Computed values

When C15H10ClFO2S [P-1, no. 2] is calculated with r²SCAN+rVV10, the average Bader charge of C is 0.08 e, the average Bader charge of H is 0.09 e, the average Bader charge of O is -1.24 e, the average Bader charge of S is 1.38 e, the average Bader charge of Cl is -0.24 e and the average Bader charge of F is -0.70 e.

When aurous iodide [P42/ncm, no. 138] is calculated with r²SCAN+rVV10, the average Bader charge of Au is 0.04 e and the average Bader charge of I is -0.04 e.

When Mg3In4Bi [C2/m] is calculated with r2SCAN, the average Bader charge of Mg is 1.40 e, the average Bader charge of In is -0.69 e and the average Bader charge of Bi is -1.45 e.

We ran r2SCAN on Ca2GaAlO5 [Cmc21, no. 36] and found that its average Bader charge of Ca is 1.57 e, its average Bader charge of Ga is 1.93 e, its average Bader charge of Al is 2.56 e and its average Bader charge of O is -1.52 e.

We ran r2SCAN on Pd2CrSe4 [P4122, no. 91] and found that its average Bader charge of Pd is 0.23 e, its average Bader charge of Cr is 1.21 e and its average Bader charge of Se is -0.42 e.

When RbSnVCl6 [P312, no. 149] is calculated with r²SCAN+U+rVV10, the average Bader charge of Rb is 0.88 e, the average Bader charge of Sn is 1.38 e, the average Bader charge of V is 1.78 e and the average Bader charge of Cl is -0.67 e.

We ran r2SCAN on HfRuIr2 [P4/mmm, no. 123] and found that its average Bader charge of Hf is 1.83 e, its average Bader charge of Ru is -0.20 e and its average Bader charge of Ir is -0.81 e.

We ran r²SCAN+U+rVV10 on CuBe2Cl6 [C2/c, no. 15] and found that its average Bader charge of Cu is 0.99 e, its average Bader charge of Be is 1.72 e and its average Bader charge of Cl is -0.74 e.